Calculated properties

SevenNet-l3i5 (machine-learned potential) predicts that ordered Sr0.5Ca0.5ZrO3 (#121) (+1% uniaxial strain along [001]) has a strain energy of 1.297 meV per atom and a uniaxial stress σ (positive in tension) of 2.933 GPa.
CHGNet 0.3.0 (machine-learned potential) gives spinel GeNi2O4 (+0.75% biaxial strain in the (001) plane) a strain energy of 0.526 meV per atom and an average in-plane stress (σ_xx + σ_yy)/2 (tensile > 0) of 1.171 GPa.
LDA predicts that spinel CdAl2O4 (Fd-3m) (-1.6% uniaxial strain along [001]) has a strain energy of 0.921 meV per atom and a uniaxial stress σ (positive in tension) of -1.776 GPa.
PET-OMAD-S (machine-learned potential) predicts that 312 MAX phase C2GeTi3 (+1.2% biaxial strain in the (0001) plane) has a strain energy of 3.884 meV per atom and an average in-plane stress (σ_xx + σ_yy)/2 (tensile > 0) of 4.251 GPa.
EAM (force field) gives 2H-Au (+1% biaxial strain in the (11-20) plane, other dimensions held) a strain energy of 3.848 meV per atom and an average in-plane stress (σ_xx + σ_yy)/2 (tensile > 0) of 3.594 GPa.
MACE-MPA-0 (machine-learned potential) gives W3Mo2CrN6 (C2/m) (+2.4% biaxial strain in the (001) plane) a strain energy of 21.60 meV per atom and an average in-plane stress (σ_xx + σ_yy)/2 (tensile > 0) of 14.05 GPa.
optB88-vdW gives Ge2Sb2Se5 (#8) (+1.6% biaxial strain in the (010) plane) a strain energy of 3.021 meV per atom and an average in-plane stress (σ_xx + σ_yy)/2 (tensile > 0) of 1.003 GPa.
MACE-MPA-0 (machine-learned potential) predicts that Fe2HfO6Sr (#146) (+2% biaxial strain in the (0001) plane) has a strain energy of 8.965 meV per atom and an average in-plane stress (σ_xx + σ_yy)/2 (tensile > 0) of 5.817 GPa.
rigid-ion Morse (force field) gives BaTiO3 (Amm2) (+4.5% uniaxial strain along [100], other dimensions held) (remark: doubtful) a strain energy of 16.01 meV per atom and a uniaxial stress σ (positive in tension) of 8.250 GPa.
PBE predicts that ordered Sn0.8Ge0.2S0.2Te0.8 (#160) (+3% biaxial strain in the (11-20) plane) has a strain energy of 8.809 meV per atom and an average in-plane stress (σ_xx + σ_yy)/2 (tensile > 0) of 1.482 GPa.
PET-MAD-S 1.6+D3(BJ) (machine-learned potential) predicts that ordered GaTe0.5Se0.25S0.25 (#156) (-1.2% biaxial strain in the (0001) plane) has a strain energy of 2.683 meV per atom and an average in-plane stress (σ_xx + σ_yy)/2 (tensile > 0) of -1.340 GPa.
PET-MAD-S 1.6 (machine-learned potential) gives Bi2O3 (#43) (+2% biaxial strain in the (010) plane) a strain energy of 2.740 meV per atom and an average in-plane stress (σ_xx + σ_yy)/2 (tensile > 0) of 1.271 GPa.